Simulation summary

WMoTe4 (P-3m1), -1.5% biaxial strain parallel to (0001) | HSE06@PBE | calculated E_g^dir: 1.597 eV
SnSi3O8 (C2/m) | DFT (PBEsol) | V/N: 9 A^3/atom
HfPd4AuZn2 (R-3m) | PET-MAD-S 1.6 (machine-learned potential) | V/N: 16 A^3/atom
SnGe3Se4 (Pm) | r2SCAN meta-GGA | calculated band gap: 0.7 eV